DFT results

* Mg4TeSe3 (space group Pm-3m): HISS (remark: without LO-TO splitting) highest phonon wavenumber at q = 0 (without LO–TO splitting) 272 cm^-1